formula & symmetry & case & functional & result \\
\hline
InAu2Sb (100) & Pmmn, orthorhombic & slab thickness = 8.8 Å & r2SCAN+rVV10 & mean density of states in a window of roughly ±0.2 eV centred on E_F 0.309 states/eV per atom \\
half-Heusler ZrIrAs (110) & - & slab thickness = 17.2 Å & HSE & ionisation energy 4.05 eV \\
AuGeTe4 & - & (100)-oriented film, ≈10-Å-thick layer with the outermost Te substituted by Se, indices in the ordered crystal's lattice basis & GGA-PBEsol & average nearest-neighbor distance ⟨d_NN⟩ 2.659 angstrom; thickness excluding van der Waals radii 7.700 angstrom; distance from a substituent to the closest unsubstituted atom of the slab 2.507 angstrom \\
Bi2S2Se & R-3m, rhombohedral & 2D sheet, 1L & LDA & CBM depth below vacuum 5.51 eV \\